Calculated properties

compound, symmetry, system, theory, remark, formation enthalpy [eV]
InAl3N3P, Pm, "neutral P-on-N antisite (site 3 of 3), 32-atom cell, from the pure elements", r²SCAN, -, 1.80
In3GaN4, Cm, "neutral Ga interstitial, 32-atom cell, from the pure elements", r2SCAN+D3(BJ)-ATM, -, 4.66
Ga2O8SbTa, Cmmm, "neutral oxygen vacancy (V_O) (next to 2 Ga and 1 Ta), 24-atom cell, from the pure elements", HSE, doubtful: it includes the strain energy of another functional's geometry, 5.75
barium copper fluoride (Ba2CuF6), Cmce, "neutral fluorine vacancy (V_F) (3-fold site), 36-atom cell, from the pure elements", SevenNet-l3i5 (machine-learned potential), -, 3.25
BaSrTiSe4, P21/m, "neutral Ba vacancy, 28-atom cell, from the pure elements", HSE, doubtful: it includes the strain energy of another functional's geometry, 7.66
Y2Pd6P3, P31m, "neutral P-on-Pd antisite (10-fold site), 33-atom cell, from the pure elements", HSE, doubtful: it includes the strain energy of another functional's geometry, 0.50
rhodium platinum silicide (RhPtSi), F-43m, "neutral platinum-on-rhodium antisite defect (Pt_Rh), 48-atom cell, from the pure elements", HSE, doubtful: it includes the strain energy of another functional's geometry, 0.02
AlAs3Ga3N, Pm, "neutral gallium vacancy (V_Ga) (site 2 of 3), 32-atom cell, from the pure elements", r²SCAN, -, 2.72
Hf5CuSb3, P63/mcm, "neutral Hf vacancy (7-fold site), 36-atom cell, from the pure elements", MS-B86bl, doubtful: it includes the strain energy of another functional's geometry, 1.78
Ge7Si, Pm, "neutral germanium vacancy (V_Ge) (site 4 of 14), 32-atom cell, Si-rich", DFT-LDA, doubtful: it includes the strain energy of another functional's geometry, 2.39
intermetallic PdAu, C2/m, "neutral interstitial hydrogen atom (H_i), 36-atom cell, Au-rich", vdW-DF3-opt1, doubtful: it includes the strain energy of another functional's geometry, -0.18
CdHg6Te7, Cm, "neutral Te vacancy (site 7 of 7), 42-atom cell, from the pure elements", r2SCAN+SOC, doubtful: it includes the strain energy of another functional's geometry, 1.58
titanium tungsten tantalum carbide (Ti2WTa2C5), R-3m, "neutral titanium vacancy (V_Ti), 40-atom cell, from the pure elements", GGA-PBEsol, -, 6.15
Sr2GdRuO6, P21/c, "neutral Gd-on-Ru antisite, 40-atom cell, from the pure elements", GGA-PBEsol, not the ground state, -3.50
In6ReO12, R-3, "neutral Cu interstitial, 38-atom cell, from the pure elements", SevenNet-0 (machine-learned potential), -, 2.43
GeNi3PtSi3, R3, "neutral silicon vacancy (V_Si), 32-atom cell, from the pure elements", MACE-MPA-0 (machine-learned potential), -, -0.18
As5Ga3In4P2, R3m, "neutral indium vacancy (V_In) (site 2 of 4), 42-atom cell, from the pure elements", GGA-PBEsol, doubtful, 2.72
indium gallium arsenide (InGa6As7), I-4m2, "neutral indium-on-arsenic antisite defect (In_As) (site 1 of 4), 28-atom cell, from the pure elements", HSE, doubtful: it includes the strain energy of another functional's geometry, 2.90
intermetallic Mg3AgIn12, P4/mmm, "neutral magnesium vacancy (V_Mg) (site 1 of 2), 32-atom cell, from the pure elements", HSE, doubtful: it includes the strain energy of another functional's geometry, 0.45
hafnium tantalum carbide (HfTa3C4), Cmmm, "neutral hafnium vacancy (V_Hf), 32-atom cell, from the pure elements", TM, doubtful: it includes the strain energy of another functional's geometry, 5.87
GaIn3Se3Te, Pmn2_1, "neutral selenium-on-gallium antisite defect (Se_Ga), 32-atom cell, from the pure elements", r2SCAN+D3(BJ), -, 1.99
YScAlN3, P3m1, "neutral Sc vacancy (site 1 of 2), 48-atom cell, from the pure elements", r²SCAN, -, 9.85
Pt2Ni6Ge3Si5, Pm, "neutral Ni vacancy (site 4 of 6), 32-atom cell, from the pure elements", PET-OMat-S (machine-learned potential), -, 1.74
As2Ge2HfZr, P4mm, "neutral hafnium vacancy (V_Hf), 24-atom cell, from the pure elements", r²SCAN, -, 5.30
titanium molybdenum niobium carbide (TiMo2NbC4), P-1, "neutral carbon vacancy (V_C) (next to 3 Mo, 2 Nb and 1 Ti), 32-atom cell, from the pure elements", HSE, doubtful: it includes the strain energy of another functional's geometry, -0.68
Ga3AlN4, I-42m, "neutral Ga vacancy (site 2 of 2), 32-atom cell, from the pure elements", SOGGA, -, 7.29
BaSrCoWO6, F-43m, "neutral Sr-on-Ba antisite, 40-atom cell, from the pure elements", r²SCAN, "not the ground state; doubtful: the cells may be in different spin or electronic states, so their differences needn't come from the stated change", -1.29
scandium silver aluminum germanide (Sc3AgAl3Ge2), P31m, "neutral aluminum vacancy (V_Al), 27-atom cell, from the pure elements", r²SCAN, -, 0.82
As2Ga3In2P3, R3m, "neutral gallium vacancy (V_Ga) (site 1 of 3), 40-atom cell, from the pure elements", GGA-PBEsol, doubtful, 2.70
intermetallic Y5Ir4In, P4/mmm, "neutral iridium vacancy (V_Ir) (13-fold site), 40-atom cell, from the pure elements", GGA-PBEsol, -, 1.38
Mo3VSeTe7, P3m1, "neutral Mo vacancy (site 2 of 3), 36-atom cell, from the pure elements", r2SCAN+rVV10, -, 3.79
ScZr4Se8, R-3m, "neutral Se vacancy (4-fold site), 26-atom cell, from the pure elements", GGA-PBEsol, -, 3.73